Computed values

Q: What does GGA-PBE give for Y2SSe2 in P-6m2, no. 187?
A: The calculated electronic band gap is 0.91 eV.